VNb2Ta4C7 (No. 160) was studied in PBEsol, where its bulk modulus B_0 equals 332 GPa.
Within PBEsol, Au3AgSb (No. 15) (remark: doubtful: the k-mesh, or the interpolation on it, may be too coarse) is found to have a lattice constant a of 5.085 Å, a lattice parameter b of 14.99 Å, a unit-cell parameter c of 5.057 Å and a lattice angle β of the conventional cell of 107.7 deg.
CdCu2SiTe4 (No. 42) was studied in HSEsol, where its computed band gap equals 1.25 eV.
Within r2SCAN, a (1 0 0)-oriented AlInS2 surface (No. 140) (11.7 Å film) (remark: doubtful: the gap is so narrow that the bands may be crossed or inverted) is found to have a computed direct gap E_g,dir of 0.311 eV.
A 2D slab of Mo4S5Se2Te (No. 6) (3 layers) was studied in HISS, where its computed direct gap E_g,dir equals 0.975 eV.
A 2D slab of GaInSe2 (No. 156) (3 layers) was studied in r²SCAN+D3(BJ), where its cleavage energy E_cl equals 0.26 J/m².
a (1 1 0)-oriented MoCrAs2 surface (No. 26) (14.5 Å film) was studied in PBEsol (remark: doubtful), where its DOS near E_F (about ±0.2 eV) equals 0.759 states/eV per atom, its near-E_F spin polarization equals -5.17 % and its largest single-site spin moment (m_max) equals 1.829 μB.
Neutral V_P in CoPTe (No. 31) (24-atom cell) was studied in SG4, where its DOS near E_F (about ±0.4 eV) equals 0.392 states/eV per atom.
Within PBEsol, a (0 1 0)-oriented Al2Ga4Ca3 surface (No. 12) (6.6 Å film) is found to have a workfunction of 3.75 eV.
A 2D slab of diarsenic trioxide (As2O3) (No. 4) (1 layer) was studied in MACE-MPA-0+D3(BJ) (machine-learned potential), where its enthalpy of formation equals -1.25 eV per atom.
Within r²SCAN+SOC, the (10-10) surface of Ba2MgF6 (P-3m1) (14.9 Å film) (remark: doubtful: it includes the strain energy of another functional's geometry) is found to have a specific surface energy of 0.71 J/m².
Within r2SCAN, the (010) surface of RhCu5Al6 (Cmmm) (12.6 Å film) is found to have a mean nearest-neighbor separation of 2.529 Å, a z_max − z_min of the slab's atomic positions of 10.83 Å and a shortest interatomic distance d_min of 2.504 Å.
In_Sn (12-fold site) in Sn3Y2Sb (No. 141) (1 in 12) was studied in HSE06 (remark: doubtful: it includes the strain energy of another functional's geometry), where its substitution energy equals 0.40 eV.
Pd2SiGe5P4 (No. 1) was studied in r2SCAN, where its calculated density equals 5.458 g/cm³, its mean nearest-neighbor separation equals 2.361 Å, its lattice constant a equals 4.980 Å, its lattice parameter b equals 5.676 Å, its unit-cell parameter c equals 8.279 Å and its average distance d_avg from Si to the 4 nearest atoms equals 2.429 Å.
AlY2MgN (No. 123) was studied in HSE12s, where its DOS near E_F (about ±0.4 eV) equals 0.139 states/eV per atom.
N_O (site 1 of 3) in trivanadium heptaoxide (V3O7) (No. 59) (1 in 28) was studied in HSE06+D3(BJ) (remark: doubtful), where its computed largest eigenvalue gap in the neighborhood of the Fermi level equals 1.816 eV.